Calculated properties

r2SCAN+rVV10 gives one H2 molecule in amorphous SiO2 with one OH group to six Si (modelled as Si36O75H6) (at one cell's bottleneck, in a ring of 9 Si and 9 O atoms, centred 1.98 Å from the nearest atom of the undisturbed glass, closest contact H to H 2.04 Å) (remark: the glass is a bond-switching model) a hop length d over the migration barrier of 5.7 Å, a largest shift in position of a glass atom from before to after the hop of 0.2 Å, an ETS − E(shallower site) for that single hop at coarser settings of 0.49 eV and an energy barrier for that single jump from its lower-energy side at coarser settings of 0.55 eV.
r2SCAN molecular dynamics gives the recoil ejection of GeH from the surface of Ge(110):H (1 H on each outermost Ge) (8.827 eV center-of-mass recoil of GeH along the outward normal, with its Ge atom 1.26 Å below the highest atom and 3 Ge-Ge bonds to the substrate, cell area 1.36 nm², T = 0 K, one trajectory) a largest slab-atom displacement at the moment the ejected GeH comes clear of 0.93 Å.